Simulation summary

| compound | symmetry | case | method | remark | E_f [eV per atom] | experiment |
|---|---|---|---|---|---|---|
| intermetallic Pd2AgAl | P4/mmm | - | SG4 | doubtful: it includes the strain energy of another functional's geometry | -0.6 | - |
| β-CuRbC2 | - | - | PET-MAD-S 1.6 (machine-learned potential) | - | 0.2 | - |
| BSi2As | I-42d | - | LDA | doubtful: it includes the strain energy of another functional's geometry | -0.1 | - |
| L12 Rh3Ta | Pm-3m | - | RPA@r2SCAN | - | -0.6 | - |
| Pb5SnS6 | P4/mmm | - | PBEsol | - | -0.5 | - |
| intermetallic SrAuSnPb | Amm2 | superlattice with 1/1 periodicity | r2SCAN | - | -0.5 | - |
| MgZr2In | P4/mmm | - | r2SCAN+SOC | doubtful: it includes the strain energy of another functional's geometry | -0.3 | - |
| WSiO4 | I4_1md | - | rSCAN | doubtful: it includes the strain energy of another functional's geometry | -2.3 | - |
| α-FeSi2 | - | - | PET-OMat-S (machine-learned potential) | - | -0.4 | formation enthalpy -77.8 kJ/mol (tetragonal) |
| ScPtPdZn | I-4m2 | - | PBEsol | - | -0.9 | - |
| intermetallic AgCu | Cmmm | - | PET-OMat-S (machine-learned potential) | - | 0.1 | - |
| W4B3C3 | C2/m | superlattice with 2/2 periodicity | HSE06 | - | 0.3 | - |
| intermetallic VCuIn | P4/nmm | - | optB88-vdW | doubtful: it includes the strain energy of another functional's geometry | 0.1 | - |
| intermetallic AlYAg2 | Fm-3m | - | r2SCAN | - | -0.4 | - |
| Mo2RhCo | I4/mmm | - | N12 | - | -0.1 | - |
| SrAgIn2Sn | I4mm | - | vdW-DF-cx | doubtful: it includes the strain energy of another functional's geometry | -0.4 | - |
| intermetallic Cu3Ag3Sn2 | Pmm2 | superlattice with 1/1 periodicity | r2SCAN+D3(BJ)-ATM | doubtful: it includes the strain energy of another functional's geometry | 0.1 | - |
| intermetallic Ba2Ag2In | Immm | - | PET-MAD-S 1.6 (machine-learned potential) | - | -0.4 | - |
| intermetallic Ti6MoFe | Pm-3 | - | MACE-MPA-0 (machine-learned potential) | - | 0.0 | - |
| Pd2NiPtSi2 (palladium nickel platinum silicide) | Pmm2 | superlattice with 3/3 periodicity | r2SCAN | - | -0.7 | - |
| intermetallic Cu6InSn | P4/nmm | superlattice with 2/2 periodicity | vdW-DF3-opt1 | - | 0.0 | - |
| intermetallic Ti2Co4IrPt | P4/mmm | superlattice with 1/1 periodicity | PBEsol | - | -0.5 | - |
| Ag3Pt | Pm-3m | - | PET-MAD-S 1.6 (machine-learned potential) | - | 0.0 | - |
| MgCdC3 | P2/m | 1 + 1 superlattice | r2SCAN | - | 0.5 | - |
| intermetallic Ag3Al | Pmmn | - | HSE06 | - | -0.1 | - |
| intermetallic MgZrCo2Ni2 | Imm2 | superlattice with 1/1 periodicity | PBEsol | - | -0.3 | - |
| intermetallic Cu5Au5Sn2 | P2_1 | superlattice with 2/2 periodicity | LDA | doubtful: it includes the strain energy of another functional's geometry | 0.0 | - |
| Ti2Tc2NiPdAl2 | P-4m2 | 1 + 1 superlattice | PBEsol | - | -0.6 | - |
| LiCuAl2Se4 (lithium copper aluminum selenide) | I-4 | - | HSE06 | - | -1.0 | - |
| BaPtGaSn2 | I4mm | - | r2SCAN+SOC | doubtful: it includes the strain energy of another functional's geometry | -0.7 | - |
| intermetallic Hf3Al | Pmmn | - | r2SCAN | - | -0.2 | - |
| Ca6S5 (calcium sulfide) | C2/m | - | PBEsol | - | -2.0 | - |